Calculated properties

Formula, Case, Method, Remark, Result
the reaction CH3OH* → CH3* + OH* on Al/Rh-terminated RhAl(110), -, rev-vdW-DF2, this method missed its lab check, "reaction barrier measured from the adsorbed reactant 1.43 eV; apparent activation barrier, referenced to the gas-phase reactant 0.72 eV"
the reaction Al(C2H5)3* → Al(C2H5)2* + C2H5* on Al-terminated Al3Ti(110) precovered with 6.4 I per nm², 1.4 nm² cell, RPBE//rev-vdW-DF2, "the barrier may be too high, as the path starts above the reactants' lowest state; the reactant is unbound in this method, so this means little", reaction barrier measured from the adsorbed reactant 3.43 eV
surface reaction MoO(N(CH3)2)(ads) → Mo(N(CH3)2)(ads) + O(ads) on Mo(111), -, RPBE//rev-vdW-DF2, -, reaction barrier measured from the adsorbed reactant 0.88 eV
the reaction MoF6* → MoF5* + F* on Si-terminated tetragonal MoSi2(112) precovered with 9.7 F per nm², 1.24 nm² cell, RPBE//rev-vdW-DF2, "the surface itself rearranges; the layer rearranges into a higher form than its reference, and a lower one may exist; an adsorbed state may be short-lived; the barrier may be too high, as the path starts above the reactants' lowest state; may include a further rebuilding of the surface; the reactant is unbound in this method, so this means little; the top lies below the separated reactants or products", reaction barrier measured from the adsorbed reactant 0.29 eV
"Ir–C2H4 bond cleavage in adsorbed Ir(C2H4), giving Ir* + C2H4*, on Ir(111)", -, optB88-vdW//rev-vdW-DF2, the same calculation in rev-vdW-DF2 missed its lab check, reaction barrier measured from the adsorbed reactant 1.12 eV
dissociation of adsorbed AlCl into adsorbed Al and Cl on Rh(111), -, rev-vdW-DF2, this method missed its lab check, "reaction barrier measured from the adsorbed reactant 0.90 eV; apparent activation barrier, referenced to the gas-phase reactant -2.43 eV"
dissociation of adsorbed SiI2N(CH3)2 into adsorbed SiIN(CH3)2 and adsorbed I on the Si-terminated (021) surface of C49-TiSi2 (indexed with a < c < b), -, rev-vdW-DF2, this method missed its lab check, reaction barrier measured from the adsorbed reactant 0.21 eV
H2* → 2 H* on acac-precovered Ru(0001) (2.5 acac/nm²), "1.59 nm² cell, acac: acetylacetonate", RPBE//rev-vdW-DF2, -, "reaction barrier measured from the adsorbed reactant 0.02 eV; reverse barrier height, Eb,rev, from products at infinite separation on the surface 0.62 eV; apparent activation barrier, referenced to the gas-phase reactant -0.45 eV"
"loss of one H atom from adsorbed Si2H6 to the surface, forming SiH3SiH2* and H*, on Si-terminated NbSi2(10-12)", -, r²SCAN+rVV10//rev-vdW-DF2, the same calculation in rev-vdW-DF2 missed its lab check; it probably has a faster way to split, "reaction barrier measured from the adsorbed reactant 0.00 eV; apparent activation barrier, referenced to the gas-phase reactant -1.00 eV"
reaction Ni(cyclo[CCHCHCHCH])(CH2CHCH2)* → Ni(CH2CHCH2)* + cyclo[CCHCHCHCH]* on Ni-terminated δ-Ni2Si(100) (axes b < a < c), -, r²SCAN+rVV10//rev-vdW-DF2, the same calculation in rev-vdW-DF2 missed its lab check, reaction barrier measured from the adsorbed reactant 0.51 eV
Al(C2H5)2Cl* → Al(C2H5)Cl* + C2H5* on Al/Sc-terminated Al3Sc(111), -, RPBE//rev-vdW-DF2, -, "reaction barrier measured from the adsorbed reactant 0.61 eV; apparent activation barrier, referenced to the gas-phase reactant 0.09 eV"
"TiBr2(ads) → TiBr(ads) + Br(ads) on TiSi(210) (Si termination, b < c < a setting)", -, RPBE//rev-vdW-DF2, the saddle has no imaginary mode on a rigid slab; the top lies below the separated reactants or products, reaction barrier measured from the adsorbed reactant 0.95 eV
"H-transfer step from adsorbed CHNH to the Cu(111) surface, CHNH* → HCN* + H*", -, optB88-vdW//rev-vdW-DF2, the same calculation in rev-vdW-DF2 missed its lab check, reaction barrier measured from the adsorbed reactant 1.38 eV
"H-transfer step from adsorbed SiHCl2 to the W(110) surface, SiHCl2* → SiCl2* + H*", -, optB88-vdW//rev-vdW-DF2, the same calculation in rev-vdW-DF2 missed its lab check; further bonds break past the saddle, reaction barrier measured from the adsorbed reactant 0.14 eV
SiHOC(CH3)(CHC(CH3)(O))* → acac* + SiH* on Ni(111), acac: acetylacetonate, r²SCAN+rVV10//rev-vdW-DF2, the same calculation in rev-vdW-DF2 missed its lab check, reaction barrier measured from the adsorbed reactant 0.71 eV
reaction AlCl3* → AlCl2* + Cl* on Al-terminated θ-CuAl2(001) precovered with 15.7 Al per nm², supercell area of 1.46 nm², rev-vdW-DF2, this method missed its lab check on clean surfaces' barriers, "reaction barrier measured from the adsorbed reactant 0.22 eV; apparent activation barrier, referenced to the gas-phase reactant -1.43 eV; change in transition-state energy from the clean surface, with both energies relative to the gas 0.12 eV"